Simulation summary

Ba2VO3H (Immm) by DFT (r2SCAN) → volume 14.9 Å³/atom
CoNiCu$_{4}$Al$_{4}$ (Cm), uniaxially strained by -0.5% along [001] by DFT (PBEsol) → volume 12.9 Å³/atom